| formula | system | method | remark | result |
|---|---|---|---|---|
| amorphous InGaZnO4 with a low mass density of 5.53 g cm⁻³ | In atom (with a share of the trapped electrons; neighbours O at 2.17, 2.22, 2.23 and 2.27 Å; nearest metal Ga at 2.73 Å; 1.53 Å from the defect) at an O vacancy (charge 0; the missing O was bonded to 2 In and 1 Ga; nearest metals In at 1.5 Å, Ga at 1.7 Å, In at 2.5 Å, Zn at 3.2 Å and In at 3.5 Å) | r²SCAN ΔSCF | not checked against measurements; a learned potential made the glass | core-level In 3d binding-energy shift (relative to its element's mean in the defect-free film) -0.19 eV |
| model SiOCH: methylated a-SiO2, 2.8 Si-CH3 nm⁻², 1.4 OH nm⁻² | reaction Ru(tmm)(CO)3 → Ru(tmm)(CO)2* + CO (Ru(tmm)(CO)3 = tricarbonyl(trimethylenemethane)ruthenium) at a full inhibitor layer of (dimethylamino)dimethyl(3,3,3-trifluoropropyl)silane (bound by SiMe2(C2H4CF3)(NMe2) + H* → SiC5H10F3* + C2H7N; 0.7 per nm²), supercell area 1.45 nm², p_gas = 10 Pa | transition-state theory on rev-vdW-DF2//r²SCAN+rVV10 | not checked against measurements; one patch of a glass that a learned potential made; the slab may have a lower form; with estimated vibrations | log10 of the net rate per site in s⁻¹, ignoring competing reactions (150 °C) -18.6; log10 of the net rate per site in s⁻¹, ignoring competing reactions (250 °C) -15.2; log10 of the net rate per site in s⁻¹, ignoring competing reactions (350 °C) -12.8 |